{"formula": "h-boron nitride", "case": "defect pair of substitutional oxygen on the nitrogen site and a boron vacancy, at the measured lattice, charge 0, spin 1, about C2v symmetry, nucleus: B with 3 N at 1.44 to 1.45 Å, 3.7 Å from the atom with the most spin, mean of 2 alike, the higher in isotropic coupling's size of 2 such", "xc": "DD-PBE0 on HSE06 geometries", "¹¹B Fermi contact term A_iso [MHz]": 4.59, "A_dip(¹¹B) (A∥ = A_iso + 2A_dip) [MHz]": 0.74, "boron-11 quadrupole coupling constant (QCC) [MHz]": 3.72, "net unpaired spin inside the atomic Voronoi polyhedron [electrons]": 0.007}